Task: estimate the RPBE//rev-vdW-DF2 result for the reaction Ru(tmm)(CO)3* + O* → Ru(CH2C(CH)CH2)(CO)3* + OH* on Ru(0001) precovered with 10.1 O per nm² (1.59 nm² cell, tmm: trimethylenemethane) (remark: the clean surface's cell may differ in width).
Answer: change in transition-state energy from the clean surface, with both energies relative to the gas 3.18 eV

Task: estimate the optB88-vdW//rev-vdW-DF2 result for the decomposition of SiH2I2* to SiH2I* + I* over silicon-terminated tetragonal MoSi2(112) with preadsorbed oxygen (12.1 atoms/nm²) (slab cell with a surface area of 1.24 nm²) (remark: the same calculation in rev-vdW-DF2 missed its lab check on clean surfaces' barriers; the layer has a lower arrangement that the search missed; the barrier may be too high, as the path starts above the reactants' lowest state; the surface itself rearranges; the layer rearranges into a higher form than its reference, and a lower one may exist; may include a further rebuilding of the surface; it binds differently on the clean surface).
Answer: change in transition-state energy from the clean surface, with both energies relative to the gas 3.62 eV

Q: What does RPBE//rev-vdW-DF2 give for the reaction cyclo[C(CCH)CHCHCHCHCH]* → cyclo[C(CCH)CCHCHCHCH]* + H* on Mo(110) precovered with 10.7 O per nm² (slab cell with a surface area of 1.12 nm²) (remark: the layer has a lower arrangement that the search missed; the layer rearranges into a higher form than its reference, and a lower one may exist)?
A: The change in transition-state energy from the clean surface, with both energies relative to the gas is 1.91 eV.

Q: What does RPBE//rev-vdW-DF2 give for the reaction CHC* → CH* + C* on Al/Sc-terminated Al3Sc(111) precovered with 13.8 N per nm² (slab cell with a surface area of 1.16 nm²) (remark: the layer has a lower arrangement that the search missed; the barrier may be too high, as the path starts above the reactants' lowest state; the surface itself rearranges; counts from the reactant's rearranged layer; the top may be too high, as its layer is in a higher form than the reactant's; the layer is metastable)?
A: The change in transition-state energy from the clean surface, with both energies relative to the gas is 1.93 eV.

Q: What does RPBE//rev-vdW-DF2 give for the reaction Rh(acac)3* → Rh(CH3C(O)CHC(CH2)O)(acac)2* + H* on Rh(111) precovered with 5.1 O per nm² (1.57 nm² cell, acac: acetylacetonate)?
A: The change in transition-state energy from the clean surface, with both energies relative to the gas is 1.30 eV.

Task: estimate the rev-vdW-DF2 result for the reaction H2* → 2 H* on Ir(111) precovered with 23.3 B per nm² (1.03 nm² cell) (remark: this method missed its lab check on clean surfaces' barriers; the search may have missed a lower arrangement of the layer; the clean surface's value is doubtful).
Answer: change in transition-state energy from the clean surface, with both energies relative to the gas 0.21 eV

Task: estimate the rev-vdW-DF2 result for the reaction Cu(dmap)2* → Cu(dmap)* + dmap* on Al-terminated θ-CuAl2(001) precovered with 5.5 CH3 per nm² (1.83 nm² cell, dmap: 1-dimethylamino-2-propoxide) (remark: this method missed its lab check on clean surfaces' barriers; the surface itself rearranges; the layer rearranges into a higher form than its reference, and a lower one may exist; it binds differently on the clean surface).
Answer: change in transition-state energy from the clean surface, with both energies relative to the gas 1.08 eV

Q: What does r²SCAN+rVV10//rev-vdW-DF2 give for the reaction Si2H6* → SiH3SiH2* + H* on Si-terminated C54-TiSi2(111) precovered with 10.3 Cl per nm² (1.36 nm² cell) (remark: the same calculation in rev-vdW-DF2 missed its lab check on clean surfaces' barriers; the layer has a lower arrangement that the search missed; the barrier may be too high, as the path starts above the reactants' lowest state; the surface itself rearranges; counts from the reactant's rearranged layer; the top may be too high, as its layer is in a higher form than the reactant's; may include a further rebuilding of the surface; it binds differently on the clean surface)?
A: The change in transition-state energy from the clean surface, with both energies relative to the gas is 1.91 eV.